{"formula": "t-phase Hf0.5Zr0.5O2 (space group P42/nmc) with 12.5 cation% Lu and 12.5 cation% Ta", "case": "unstressed, disorder represented by a single Hf12Zr12Lu4Ta4O64 quasirandom cell", "xc": "HSE06 on r2SCAN+rVV10 geometries", "remark": "not checked against measurements", "calculated energy band gap (counting any defect levels) [eV]": 5.39}
{"formula": "antipolar HfO2 (orthorhombic, Pbca, No. 61) with site occupancies of 3.12% Al (cation) and 1.56% F (anion)", "case": "unstressed, disorder represented by a single Hf31AlO63F quasirandom cell", "xc": "PBEsol", "remark": "not checked against measurements", "calculated energy band gap (counting any defect levels) [eV]": 4.22}
{"formula": "neodymium-doped zinc blende AlN, 25 at.% on the cation sublattice", "case": "unstressed, disorder represented by a single Al36Nd12N48 quasirandom cell", "xc": "PBEsol", "remark": "the same calculation in HSE06 missed its lab check; 4f levels left out", "calculated energy band gap (counting any defect levels) [eV]": 2.31}
{"formula": "layered hexagonal Al0.67Sc0.33N, held flat, with Ti substituted on 18.8% of cation sites and 6.25% of cation sites left vacant for charge compensation", "case": "unstressed, disorder represented by a single Al20Sc16Ti9N48 quasirandom cell", "xc": "HSE06 on r2SCAN+rVV10 geometries", "remark": "this method missed its lab check", "calculated energy band gap (counting any defect levels) [eV]": 2.06}
{"formula": "Fe-substituted polar orthorhombic HfO2 with Fe on 18.8% of cation sites and 4.69% of the O sites vacant to compensate it", "case": "unstressed, one Hf26Fe6O61 SQS, uniform polarization inversion, SA-type oxygen displacement across the cation planes, Pbcm structure on the path", "xc": "HSE06 on r2SCAN+rVV10 geometries", "remark": "an electronic state is unsure", "calculated energy band gap (at the transition state) [eV]": 3.21}
{"formula": "zinc blende Al0.67Sc0.33N with Zn on 6.25% of the cation sites and compensating vacancies on 2.08% of the N sites", "case": "stress-free, one quasi-random Al29Sc16Zn3N47 cell", "xc": "HSE06 on r2SCAN+rVV10 geometries", "remark": "this method missed its lab check", "calculated energy band gap (counting any defect levels) [eV]": 1.50}
{"formula": "wurtzite AlN with B on 16.7% of the cation sites", "case": "(0001) film at +3% biaxial strain, one quasi-random Al40B8N48 cell, lowest unconstrained path found for polarization reversal in 48 formula units", "xc": "HSE06 on r2SCAN+rVV10 geometries", "calculated energy band gap (at the transition state) [eV]": 4.78}
{"formula": "polar orthorhombic (Pca21) HfO2 with Sr on 3.12% of the cation sites and compensating vacancies on 1.56% of the O sites", "case": "clamped to the polar phase's (001) plane at 0% biaxial strain, in its own lowest orientation, one quasi-random Hf31SrO63 cell", "xc": "HSE06 on r2SCAN+rVV10 geometries", "remark": "not checked against measurements", "calculated energy band gap (counting any defect levels) [eV]": 5.29}